Computed values

SnHfGeSiO8 [Pmmm] / DFT-HSE06 (remark: doubtful: it includes the strain energy of another functional's geometry) / ΔH_mix relative to HfGe2SiO8 (Pmmm) and HfSn2SiO8 (Pmmm): 36.64 meV atom⁻¹